With phonons alone in r2SCAN, at 300 K, we obtain for Y2RbH6 (I4/mmm) an electron MFP at 300 K from r²SCAN of 8.0 nm. Calculations on Au2SrCsSb2 (P-3m1) with phonons alone in r2SCAN, at 300 K yield an electron MFP at 300 K from r²SCAN of 16.3 nm. With phonons alone in r2SCAN, at 300 K, we obtain for V4AlGeC2 (P-6m2) an electron MFP at 300 K from r²SCAN of 8.3 nm. With phonons alone in r2SCAN, at 300 K, we obtain for Al3BeIr4 (Im-3m) an electron MFP at 300 K from r²SCAN of 87.8 nm.